DFT results

Compound  Case  Method  F-B bond length (4 nearest B atoms) [Å]  Force constant k of the F–B stretch (4 nearest B atoms) [eV/Å²]  F-N bond length (6 nearest N atoms) [Å]  Force constant k of the F–N stretch (6 nearest N atoms) [eV/Å²]
cubic BN  F in an interstitial position, q = -1  DFT-r2SCAN  1.59  -1.3  1.97  20.5